First-principles data

We ran transition-state theory on optB88-vdW//r2SCAN+rVV10 (no better than guessing on published processes) on the initial uptake of HfCl4 after the inhibitor 2,2,6,6-tetramethyl-3,5-heptanedione (enol) (100 Pa; a full layer wherever it stays) on clean Cu(111) vs. amorphous HfO<sub>2</sub> with 6.7 OH/nm² (P<sub>prec</sub> = 10 Pa) (remark: r2SCAN+rVV10 missed its lab check on sticking probabilities; first steps on ideal surfaces, not a film's selectivity; one patch of a glass that a learned potential made; the limits are for a further step that takes 1 s or no time; this approach missed its lab check on selectivity; uptake on Cu(111) may be too high) and found that its lower limit of log10 of the uptake-rate ratio Cu(111)/HfO<sub>2</sub> at 150 °C is 4.2, its lower limit of log10 of the uptake-rate ratio Cu(111)/HfO<sub>2</sub> at 250 °C is 4.4, its log10(uptake rate on Cu(111) / uptake rate on HfO<sub>2</sub>) at 150 °C, upper limit is 7.1 and its log10(uptake rate on Cu(111) / uptake rate on HfO<sub>2</sub>) at 250 °C, upper limit is 8.8.